amorphous InGaZnO4 (cooled at 3 K/ps), Ga atom (bonded to 5 O at 1.88 to 2.16 Å), defect-free, quenched sample 4 by r²SCAN with semicore states (remark: such values missed their lab check; a learned potential made the glass) => ⁷¹Ga quadrupole coupling constant (C_Q) -12.0 MHz